Formula; System; Method; Remark; Result
vitreous ZrO2; reaction Zr-O + NH3 → Zr-NH2 + H-O of one molecule with one Zr-O bond, at one 2.03 Å bond picked for a low transition state, with the attacked Zr bonded to 7 O, and the leaving O to 3 Zr at angles of 106° and 110° to the bond, in the product; r2SCAN+rVV10; "a learned potential made the glass; other bonds change too; the attacked bond doesn't fully break"; "net Bader charge of the zirconium atom under attack 2.63 e; net Bader charge on the departing O -1.31 e; q_Bader(N of the molecule) -1.38 e; Bader charge on the transferred H atom 0.63 e"
vitreous ZrSiO4; reaction Zr-O + H2O → Zr-OH + H-O of one molecule with one Zr-O bond, at one 2.07 Å bond picked for a low transition state, with the attacked Zr bonded to 5 O, and the leaving O to 3 Zr at angles of 99° and 155° to the bond, in the product; r2SCAN+rVV10; "a learned potential made the glass; other bonds change too; the attacked bond doesn't fully break"; "net Bader charge of the zirconium atom under attack 2.70 e; net Bader charge on the departing O -1.33 e; q_Bader(O of the molecule) -1.35 e; Bader charge on the transferred H atom 0.63 e"
vitreous Zr2Al2O7; reaction Zr-O + H2O → Zr-OH + H-O of one molecule with one Zr-O bond, at one 2.23 Å bond picked for a low transition state, with the attacked Zr bonded to 7 O, and the leaving O to 3 Zr at angles of 87° and 146° to the bond, in the product; r2SCAN+rVV10; "a learned potential made the glass; other bonds change too; the molecule falls apart with no barrier"; "net Bader charge of the zirconium atom under attack 2.62 e; net Bader charge on the departing O -1.34 e; q_Bader(O of the molecule) -1.39 e; Bader charge on the transferred H atom 0.64 e"